Simulation summary

formula; space group; case; functional; result; measured
rhombohedral Al1 In1 N2; No. 166; (0001) in-plane biaxial strain of -1%; PET-OMat-S (machine-learned potential); "strain energy 3.275 meV atom⁻¹; half-trace of the in-plane stress tensor (compression negative) -5.119 GPa"; -
wurtzite BP; -; -; WC; E − EZB 10.33 meV atom⁻¹; -
tetragonal N1 W1 Zr1; No. 129; -; PET-MAD-S 1.6 (machine-learned potential); "c44 64.59 GPa; isotropic Poisson ratio (VRH) 0.324; longitudinal sound velocity vl (polycrystalline) 4.910 km/s; vt (polycrystal) 2.507 km/s; Debye temperature derived from elastic moduli 345.6 K"; -
w-BN; No. 186; under 2.5 GPa pressure; DFT-r2SCAN; calculated VBM–CBM gap 5.7 eV; BN (phase not stated) at ambient pressure: band gap 6.4 eV (300 K, indirect)